Computed values

compound, system, method, remark, ⁷¹Ga C_Q [MHz], EFG asymmetry parameter η
low-density non-crystalline InGaZnO4 (mass density 5.24 g/cm³), "Ga atom (bonded to 4 O; 2.53 Å from the defect) at an O vacancy (charge +2; the missing O was bonded to 1 In, 1 Ga and 1 Zn; nearest metals Zn at 1.8 Å, In at 2.3 Å, Ga at 2.5 Å, Ga at 3.5 Å and In at 4.0 Å)", r²SCAN, such values missed their lab check; a learned potential made the glass; includes a lasting rearrangement of the glass, -18.6, 0.72